* CaZnGe (#187): DFT-r2SCAN average volume per atom 21.8 Å³ per atom
* Sc(H2PO4)3 (#161): DFT-r2SCAN r²SCAN energy gap without spin-orbit interaction 6.15 eV
* CrPt2Sn4 (#166): DFT-r2SCAN CIELAB lightness L* 79, CIELAB a* (+ red, − green) -2, b* -2, chroma C* 3
* Bi2FeTiO6 (#15): DFT-HSE06 calculated lowest direct bandgap 2.09 eV, calculated band gap including spin-orbit coupling 1.80 eV
* SrWMnP2 (I-4m2): DFT-r2SCAN calculated bandgap 0.00 eV
* HAsO2 (Pna21): r2SCAN+rVV10 density of states effective mass for electrons 2.9 m0, NC (300 K) 1.2e+20 cm^-3, energy separation between the two lowest conduction bands 0.33 eV, mh 1.9 m0, mh* (DOS) 1.9 m0, effective density of states in the valence band at 300 K 6.8e+19 cm^-3
* Ti7MoN8 (Fm-3m): DFT-r2SCAN electronic density of states at the Fermi level N(EF) 0.40 per eV per atom
* C14H17BF2N4 (P-1): r2SCAN+rVV10 C–H nearest-neighbor distance 1.08 Å, NN N–N separation 1.31 Å, C–N nearest-neighbor distance 1.35 Å, B–F nearest-neighbor distance 1.38 Å